Crystal, Space group, Case, Functional, Remark, Vertical position of He with respect to the outermost host atom (positive outward) [Å]
Al, Fm-3m, "(111) cleavage through a layer of interstitial He, 3.63 He atoms/nm² (1 per 4 primitive surface cells), charge-neutral supercell, cleaved between atomic layers 2.30 Å apart, He on the relaxed cleavage surface", r²SCAN, the height means little; the guest has left the surface, 5.26